When AcAu3Ge in I4mm is calculated with DFT-r2SCAN, the theoretical density is 13.07 g/cm³, the decomposition energy ΔEd (compound minus competing phases) is 2 meV/atom, the cohesive energy of the solid is 4.18 eV/atom and the DOS at the Fermi level is 0.45 per eV per atom. We ran DFT-r2SCAN on tetragonal Zr2HfSb in I-4, No. 82 and found that its theoretical density is 8.76 g/cm³, its decomposition energy ΔEd (compound minus competing phases) is 21 meV/atom, its cohesive energy of the solid is 5.61 eV/atom and its DOS at the Fermi level is 0.52 per eV per atom. When orthorhombic Sn3CoAg8Te4S8 in Fmm2, No. 42 is calculated with r2SCANh, the theoretical density is 5.39 g/cm³ and the decomposition energy ΔEd (compound minus competing phases) is 96 meV/atom. When cubic GaPtBa in P213, No. 198 is calculated with DFT-r2SCAN, the theoretical density is 8.23 g/cm³, the decomposition energy ΔEd (compound minus competing phases) is -93 meV/atom, the cohesive energy of the solid is 4.44 eV/atom and the DOS at the Fermi level is 0.62 per eV per atom. We ran DFT-r2SCAN on cubic Al2Ti3O in P4132, No. 213 and found that its theoretical density is 4.35 g/cm³, its decomposition energy ΔEd (compound minus competing phases) is -48 meV/atom, its cohesive energy of the solid is 5.30 eV/atom and its DOS at the Fermi level is 0.37 per eV per atom. When Pt9Cu3B5 in P-62m is calculated with DFT-r2SCAN, the theoretical density is 15.89 g/cm³, the decomposition energy ΔEd (compound minus competing phases) is 10 meV/atom, the cohesive energy of the solid is 5.76 eV/atom and the DOS at the Fermi level is 0.20 per eV per atom. We ran r2SCAN+rVV10 on tetragonal BaLi2S2 in I4/mmm, No. 139 and found that its theoretical density is 3.57 g/cm³, its decomposition energy ΔEd (compound minus competing phases) is 14 meV/atom and its cohesive energy of the solid is 4.20 eV/atom. When orthorhombic Ir2Mo in Cmcm, No. 63 is calculated with DFT-r2SCAN, the theoretical density is 18.29 g/cm³, the decomposition energy ΔEd (compound minus competing phases) is 39 meV/atom, the cohesive energy of the solid is 6.95 eV/atom and the DOS at the Fermi level is 0.58 per eV per atom.